{"compound": "BaY₂O₄ (barium yttrium oxide)", "space_group": "Cmcm, #63", "method": "PET-MAD-S 1.6 (machine-learned potential)", "volume [Å³/atom]": 15.9}
{"compound": "L10 AuCu", "system": "uniaxial strain ε = -1.6% along [001]", "experiment": "unstrained AuCu (tetra-auricupride, P4/mmm): density = 15.03 g/cm³", "method": "r2SCAN meta-GGA", "density [g/cm³]": 14.90, "mean distance to the nearest neighbour [Å]": 2.700, "shortest distance from Cu to its first shell of neighbours [Å]": 2.700}
{"compound": "TaMnRu₂", "space_group": "P4/mmm, #123", "method": "r2SCAN-L", "density of states within about 0.2 eV of the Fermi level [states/eV per atom]": 0.489, "mean Fermi velocity [10⁵ m/s]": 3.600, "spin polarisation near the Fermi level [%]": 61.58, "largest spin moment on one atom [μB]": 3.528}
{"compound": "TiVMo2O6", "space_group": "R3", "method": "DFT-LDA", "remark": "doubtful", "net moment [μB/atom]": 0.10}